Calculated properties

| formula | system | theory | remark | quadrupole coupling C_Q of ⁶⁷Zn [MHz] | field-gradient asymmetry η |
|---|---|---|---|---|---|
| In-Zn-O in the amorphous phase (In:Zn at. ratio 1:3) | Zn atom (neighbours O at 2.04, 2.04, 2.07 and 2.08 Å; H at 1.68 Å; nearest metal Zn at 2.72 Å; 1.68 Å from the defect) at interstitial H (charge -1; as H on metal; nearest metals Zn at 1.7 Å, Zn at 1.7 Å, Zn at 2.6 Å, In at 3.0 Å and Zn at 3.1 Å) | HSE06 on r2SCAN geometries | such values missed their lab check; a learned potential made the glass; usually not the lowest form at this charge; includes a lasting rearrangement of the glass | 18.5 | 0.57 |